When Rh5Hf2Sc (Pbam) is calculated with DFT (r2SCAN), the interband ε_2 at 3 eV is 17 and the interband ε_2 at 5 eV is 15.

When tialite (TiAl2O5) is calculated with DFT (r2SCAN), the B_0 is 203 GPa.

We ran hybrid DFT (HSE06) on Cu2HgSiTe2S2 (C2) and found that its calculated band gap is 1.01 eV.

When Co2ZnIn (Pmmm) is calculated with DFT (r2SCAN), the real relative permittivity (n² − k²) at 633 nm is 4.1 and the imaginary part of the dielectric function at 633 nm is 11.

When PuPdRbS3 (P21/m) is calculated with r²SCAN+rVV10, the net magnetization is 0.66 Bohr magnetons per atom.

We ran DFT (r2SCAN) on Ba4Sr4Ca5 (I4/m) and found that its stiffness coefficient c16 is -0.1 GPa.

We ran DFT (r2SCAN) on USr3N4 (P2/c) and found that its stiffness coefficient c11 is 184 GPa, its stiffness coefficient c12 is 55.3 GPa, its stiffness coefficient c13 is 59.3 GPa, its stiffness coefficient c22 is 207 GPa, its stiffness coefficient c23 is 62.4 GPa and its stiffness coefficient c33 is 208 GPa.

When Ni3Sr2Ge5 (Ibam) is calculated with DFT (r2SCAN), the interband ε_2 at 3 eV is 11 and the interband ε_2 at 5 eV is 8.5.

When GaMnCrTa (F-43m) is calculated with DFT (r2SCAN), the color coordinate L* is 79, the CIELAB a* is -1, the yellowness (b*) is -2 and the CIELAB chroma C* is 2.

We ran r²SCAN+rVV10 on Y4SbAs2P (P2/m) and found that its unscreened free-carrier plasma energy ħω_p is 1.76 eV, its minimum Drude plasma frequency over polarization directions is 1.64 eV, its lowest plasmon excitation energy is 15.99 eV, its fraction of incident sunlight absorbed by an opaque specimen is 63 %, its T_vis of a 10 nm film is 40 % and its width of the hyperbolic frequency range is 0.00 eV.

When V2BaLi2O7 (R32) is calculated with DFT (r2SCAN), the enthalpy of formation is -2.72 eV/atom.

We ran DFT (r2SCAN) on CuPd2Mg3Y3 (P-62m) and found that its enthalpy of formation is -0.53 eV/atom.